Computed values

Crystal & System & Method & Remark & ΔE$_{B}$(In 1s, initial state) with respect to the pristine-film In average [eV] & Initial-state contribution to the In 1s binding energy shift, referenced to the same atom with no defect present [eV] \\
\hline
amorphous mixed oxide of indium, gallium and zinc in the atomic proportions 1:3:6 & In atom (bonded to 6 O; 3.39 Å from the defect) at interstitial H (charge -1; as H on metal; nearest metals Zn at 1.7 Å, In at 1.8 Å, In at 2.7 Å, Zn at 3.3 Å and In at 3.4 Å) & r²SCAN & not checked against measurements; a learned potential made the glass; usually not the lowest form at this charge; without the cell's charged background, about 0.2 eV higher per unit of positive charge; with the core hole its sign may differ & -0.41 & -0.09 \\